## gas-phase fragmentation of the HfCl$_{2}$(OH)⁻ anion to Cl⁻ and neutral HfCl(OH)
ωB97M-V//ωB97X-D3(BJ) results
remark: not checked against measurements; the spin-orbit correction may lower a closed shell slightly too much
dissociation energy at 0 K: 2.50 eV

## rock-salt polymorph of SrO, stress-free, space group Fm-3m, pseudocubic axes a ≤ b ≤ c
PBEsol results
remark: the same calculation in PBEsol on the r2SCAN+rVV10 structure missed its lab check
optical permittivity along a: 3.87
optical permittivity along b: 3.87
optical permittivity along c: 3.87

## tetragonal Zr$_{5}$Te$_{4}$ in I4/m, DFT-r2SCAN optimised crystal structure
LAK + Boltzmann transport with a constant mean free path results
remark: the same calculation in r2SCAN missed its lab check
apparent carrier density from the size of the mean Hall coefficient at 295 K: 4.71 ×10²² cm⁻³
Hall mobility at 295 K per nm of mean free path: 0.526 cm²/(V s)

## reaction step from Al(CH$_{3}$)$_{2}$* and MoOCl$_{4}$* to Al(CH$_{3}$)$_{2}$Cl* and MoOCl$_{3}$* on the Mo(321) facet
optB88-vdW//rev-vdW-DF2 results
remark: this method puts whole depositions too far uphill
reaction energy (each species adsorbed separately): -0.97 eV

## Rh(cyclo[CCHCHCHCH])(C2H4)2 adsorbed on Si-terminated MnP-type RhSi(011) (axes b < a < c)
optB88-vdW//rev-vdW-DF2 results
remark: the same calculation in rev-vdW-DF2 missed its lab check
formation energy (against Rh(s), CH4(g) and H2(g)): 8.65 eV

## cubic cobalt monosilicide (CoSi) in P2$_{1}$3, diffusion of interstitial carbon
r2SCAN results
remark: not checked against measurements
migration barrier for diffusion in three dimensions (without zero-point energy): 0.63 eV
migration barrier for diffusion in three dimensions (with zero-point energy): 0.60 eV

## β-phase ZrF$_{4}$(100), ligand transfer F* + Hhfac → hfac* + HF, which hands hfac to a top Zr atom (originally bonded to 6 F), surface unit cell of 1.54 nm²
r2SCAN+rVV10 results
remark: this method missed its lab check on barriers
activation barrier (from the adsorbed state): 0.60 eV
transition-state energy (relative to the separated reactants): -0.84 eV
reverse barrier (from the adsorbed products): 0.38 eV
overall barrier (largest rise from any state to a later one, desorption included): 0.81 eV

## Hf$_{0.5}$Zr$_{0.5}$O$_{2}$ (polar orthorhombic Pca2₁) doped with Ga on 6.25% of the cation sublattice and charge-balanced by vacancies on 1.56% of O sites, (111) thin film under -1% epitaxial strain, equal biaxial, one Hf$_{15}$Zr$_{15}$Ga$_{2}$O$_{63}$ SQS supercell, single-domain, Cartesian 1 along the longest lattice vector of the polar cell, 3 along +P with fluorite as the zero of polarization
r2SCAN results
remark: not checked against measurements
elastic constant C11: 339 GPa
elastic constant C22: 397 GPa
elastic constant C33: 403 GPa
elastic constant C23: 134 GPa
elastic constant C13: 106 GPa
elastic constant C12: 134 GPa

## amorphous InGaO_x (In/Ga = 1/5), O atom (bonded to 2 In and 1 Ga; 3.25 Å from the defect) at interstitial H (charge +1; as a hydroxyl; nearest metals Ga at 2.4 Å, Ga at 2.6 Å, In at 2.7 Å, Ga at 2.9 Å and Ga at 3.6 Å)
LAK on r2SCAN geometries results
remark: such values missed their lab check; a learned potential made the glass
quadrupole coupling C_Q of ¹⁷O: 5.29 MHz

## Ru(0001) with a quarter monolayer of atomic oxygen adsorbed at hcp hollows in a (2×2) arrangement, Si atom (in C3H7ClSi; bonded to C and Cl, and to O and Ru of the surface) of reacted Si(nPr)Cl3 (split into C3H7ClSi (on O and Ru) and 2 × Cl (on Ru)), adsorbate coverage of 0.99 per nm²
PBEsol ΔSCF on r2SCAN+rVV10 geometries results
remark: not checked against measurements; other products may be lower
core-level Si 2p3/2 binding-energy shift (relative to Si bonded to C and 3 Cl in gaseous Si(nPr)Cl3, after adding the adsorbate-free surface's work function): -3.17 eV

## diamond cubic silicon, substitutional cadmium impurity ($\mathrm{Cd_{Si}}$), charge 0, spin 1, about C3v symmetry, nucleus: Cd with 4 Si at 2.47 to 2.58 Å, part of the defect, 2.57 Å from the atom with the most spin
PBEsol on HSE06 geometries results
remark: the ground state is unsure
net spin on the atom (in its Voronoi cell): 0.189 electrons

## gaseous ZrI, name: zirconium monoiodide
PBE0-D3(BJ)//ωB97X-D3(BJ) results
remark: not checked against measurements; probably a little low, as the bonds to iodine come out too short
anion vertical detachment energy: 1.06 eV

## HCl on beta-Si$_{3}$N$_{4}$ (10$\bar{1}$0) having 4.5 NH$_{2}$/nm² plus 4.5 NH/nm², undissociated, 0.76 molecules/nm²
r2SCAN+rVV10 results
remark: at best metastable, as a reacted form is lower in r2SCAN+rVV10
deformation energy of the surface: 0.01 eV
deformation energy of the adsorbate: 0.00 eV
interaction energy of the deformed adsorbate and surface: -0.22 eV
nonlocal dispersion term of the adsorption energy: -0.13 eV
zero-point energy change on adsorption: 0.03 eV
highest harmonic wavenumber of the adsorbate: 2932 cm-1

## pristine MgO(100), C atom (bonded to 3 H and Si; one of 3 alike) of intact adsorbed SiMe3(NMe2), adsorbate coverage of 0.71 per nm²
PBEsol ΔSCF on r2SCAN+rVV10 geometries results
remark: its lab check passed, but had no case like this
core-level C 1s binding energy (from the vacuum level of the adsorbate-free surface, calibrated to one measured line): 289.21 eV

## cubic Y$_{4}$PdGa$_{12}$ in Im$\bar{3}$m, DFT-r2SCAN optimised crystal structure
r2SCAN+SOC + Boltzmann transport with a constant relaxation time results
remark: the same calculation in r2SCAN missed its lab check on Hall coefficients for a constant mean free path
ordinary weak-field Hall coefficient at 295 K (negative if electron-like): 4.04 ×10⁻¹⁰ m³/C

## InGaZnO$_{4}$ in the amorphous phase, O atom (neighbours Ga at 2.02 Å (which has 5 O), In at 2.08 Å (5 O), In at 2.10 Å (5 O), Zn at 2.40 Å (5 O); 2.55 Å from the defect) at an O vacancy holding one H (charge -1; as H on metal; the missing O was bonded to 1 In, 1 Ga and 1 Zn; nearest metals In at 1.6 Å, Ga at 1.7 Å, Zn at 2.5 Å, Zn at 2.7 Å and Ga at 3.7 Å)
r2SCAN ΔSCF results
remark: not checked against measurements; a learned potential made the glass; metals trap two of the electrons, and in HSE06 such forms are almost never as stable as charge +1; without the cell's charged background, about 0.2 eV higher per unit of positive charge
core-level O 1s binding-energy shift (relative to its element's mean in the defect-free film): -0.50 eV